First-principles data

amorphous SiO2/predominantly crystalline HfO2 with an oxide layer of 50% germanium and 50% rubidium at 3.6×10¹⁴ cations/cm² by r²SCAN with HSE06's opening (remark: a learned potential made the glass; this method failed its lab check) -> theoretical slab band gap 4.764 eV
amorphous SiO2/largely crystalline HfO2 with an oxide layer of 75% Yb and 25% In by r²SCAN with HSE06's opening (remark: a learned potential made the glass; 4f levels left out) -> theoretical slab band gap 4.523 eV